Crystal	Space group	Case	Method	Result
trigonal NbSi2	P3112	Zr dopant on a Nb site, 1 of 9 replaced	r2SCAN+SOC	DOS near EF (about ±0.4 eV) 0.286 states/eV per atom
monoclinic Mg5VO6	C2/m	(010) facet, 4.5 Å slab	PBEsol	net magnetic moment μ 0.2 μ_B/atom